Calculated properties

When a Ga atom (bonded to 4 O; 3.03 Å from the defect) at an O vacancy with one H 3.6 Å away (charge -1; as H on metal; the missing O was bonded to 3 In; the metals nearest to the vacant site are Ga at 1.7 Å, In at 1.7 Å, In at 2.3 Å, In at 3.1 Å and In at 3.1 Å) in amorphous 3:1:1 indium-gallium-zinc oxide is calculated with LAK on r2SCAN geometries (remark: such values missed their lab check; a learned potential made the glass; it may ionize in a larger cell; metals trap two of the electrons, and in HSE06 such forms are almost never as stable as charge +1; the sign means little, as η is near 1), the ⁷¹Ga quadrupole coupling C_Q (eQV_zz/h) is -15.1 MHz.
When adsorbed Si2H6 → adsorbed SiH3SiH2 + adsorbed H on Rh(111) bearing 2.5 Me-amd ligands per nm² (1.57 nm² cell, Me-amd: N,N'-dimethylacetamidinate) is calculated with rev-vdW-DF2 (remark: the saddle has no imaginary mode on a rigid slab; the saddle is mainly another motion than the bond's breaking; further bonds break past the saddle), the Si-H bond length in the transition state (breaking bond) is 1.50 Å, the net charge on the adsorbate at the saddle point (Bader partitioning) is 0.00 e and the E_ZPE(TS) − E_ZPE(IS) is 0.00 eV.
When H_i defect in amorphous In-Mg oxide, cation ratio In:Mg = 5:1 (q = +1, O–H group with O–Mg = 2.12 Å, O–In = 2.24, 2.29 Å, H···O = 1.9 Å to the next O) is calculated with r2SCAN meta-GGA (remark: a learned potential made the glass; this method's wavenumbers just missed their lab check), the harmonic O-H stretching frequency is 3457 cm⁻¹, the length of the O–H bond is 0.978 Å and the Bader charge of H is 0.58 e.
When an ordered alloy with Te substituting for 1 of 16 W atoms in wolfram in Im-3m, no. 229 (W15Te cell in Pm-3m, no net charge, uniaxial-stress tension in [100], other stress components zero) is calculated with DFT (PBEsol), the true stress at 1% tensile strain is 3.05 GPa, the true stress at 2.5% tensile strain is 7.15 GPa, the true stress at 5% tensile strain is 13.1 GPa, the true stress at 7.5% tensile strain is 18.0 GPa, the true stress at 10% tensile strain is 21.3 GPa and the true stress at 12.5% tensile strain is 22.5 GPa.